Simulation summary

crystal & method & remark & result \\
\hline
Pt (001)/Hf-ended SrHfO3 (101) stack & r2SCAN+rVV10 & this method failed a lab check: a work of adhesion's change between two substrates & work of separation 1.84 J/m²; work of adhesion (at most twice the metal's surface energy) 1.84 J/m²; contact angle 105 degrees \\
P-4m2 InGaSb2(112) [zincblende (110)] on Fddd Sc2S3(001) & r2SCAN+rVV10 & - & work of separation 0.388 J/m²; shortest distance across 2.68 Å; interface dipole -0.0524 eV \\
bcc W (100) covered by tetragonal Nb4N5 (001) & r2SCAN+rVV10 & - & work of separation 5.99 J/m²; shortest distance across 2.00 Å; contact potential -1.20 eV \\
Im-3m Li(110) on Pa-3 PdSb2(100) & r2SCAN+rVV10 & - & work of separation 1.76 J/m²; shortest distance across 2.55 Å; contact potential -1.37 eV \\
hexagonal Ru (0001) covered by tetragonal Ni2B (110) & r2SCAN+rVV10 & - & work of separation 4.52 J/m²; shortest distance across 2.37 Å; contact potential -0.391 eV \\
Fm-3m TiC(100) on I-42d AgAlSe2(101) & r2SCAN+rVV10 & this method failed a lab check: work of separation & work of separation 0.874 J/m² \\
monoclinic Ba2Bi2O5 (10-1) covered by tetragonal Ba4As2O (110) & r2SCAN+rVV10 & - & work of separation 0.900 J/m²; shortest distance across 2.56 Å; interface dipole 0.0965 eV \\
cubic BaSnO3 (110) covered by cubic AlAs (110) & r2SCAN+rVV10 & - & work of separation 1.90 J/m²; shortest distance across 1.80 Å; interface dipole 1.21 eV \\
cubic PrN (100) covered by cubic InSb (110) & r2SCAN+rVV10 & - & work of separation 0.580 J/m²; shortest distance across 2.22 Å; interface dipole 1.61 eV \\
monoclinic La2Si2O7 (001) covered by cubic Ar (110), lattice match 2 & r2SCAN+rVV10 & - & work of separation 0.166 J/m²; shortest distance across 3.24 Å; interface dipole -0.248 eV \\
ferroelectric orthorhombic HfO2 (110) covered by cubic GaSb (110) & r2SCAN+rVV10 & - & work of separation 0.667 J/m²; shortest distance across 1.85 Å; interface dipole 1.91 eV \\
cubic AlP (110) covered by rhombohedral GeSb2Te4 (0001) & r2SCAN+rVV10 & - & work of separation 0.335 J/m²; shortest distance across 2.90 Å; interface dipole -0.549 eV \\